Computed values

B₄ScV in Immm by r2SCAN+SOC => formation energy per atom -0.85 eV per atom
AsB₄P₂Sb in Amm2 by DFT (r2SCAN) => formation energy per atom -0.08 eV per atom